{"compound": "Pmc21 MgZnO₂ doped with 1.3×10^21 cm^-3 Ta on Mg sites (6.25% substitution)", "system": "ordered alloy, periodic array of neutral dopants, at the undoped r2SCAN lattice, site symmetry 1, no spin-orbit coupling", "method": "TASK on r2SCAN geometries", "remark": "not checked against measurements; another form is close in energy, and other methods may prefer it", "shift on doping of the lowest level into which the conduction band edge splits [eV]": -1.601, "spectral weight of the lowest level into which the conduction band edge splits [%]": 26, "shift on doping of the second-lowest level into which the conduction band edge splits [eV]": 0.247, "spectral weight of the second-lowest level into which the conduction band edge splits [%]": 66}
{"compound": "ZnTe (F-43m) with In on 1.56% of the Zn sites (2.8×10²⁰ cm⁻³)", "system": "periodic array of neutral dopants, at the undoped r2SCAN+rVV10 lattice, no spin-orbit coupling", "method": "TASK on r2SCAN geometries", "remark": "not checked against measurements; the conduction band edge is ill-defined", "shift on doping of the lowest level into which the conduction band edge splits (minority spin) [eV]": -0.237, "spectral weight of the lowest level into which the conduction band edge splits (minority spin) [%]": 20, "shift on doping of the second-lowest level into which the conduction band edge splits (minority spin) [eV]": 0.026, "spectral weight of the second-lowest level into which the conduction band edge splits (minority spin) [%]": 77}